Simulation summary

Calculations on a complex of Hf-site Sr and Hf-site Nb in monoclinic HfO$_2$ (space group P2$_1$/c, monoclinic) (charge -2, spin 1/2, about C1 symmetry, nucleus: Nb with 7 O at 1.93 to 2.32 Å, part of the defect and with the most spin) with hybrid DFT (HSE06) (remark: not checked against measurements) yield an eQV_zz/h of the ⁹³Nb nucleus of -108 MHz and an electric field gradient asymmetry parameter of 0.63.
With hybrid DFT (HSE06), we obtain for a complex of Zr-site Y and Zr-site Nb in monoclinic ZrO$_2$ (space group P2$_1$/c, monoclinic) (charge +1, spin 1/2, about C1 symmetry, nucleus: Nb with 7 O at 1.89 to 2.28 Å, part of the defect, 3.69 Å from the atom with the most spin) (remark: not checked against measurements; the sign means little, as η is near 1) an eQV_zz/h of the ⁹³Nb nucleus of -70.6 MHz and an electric field gradient asymmetry parameter of 0.95.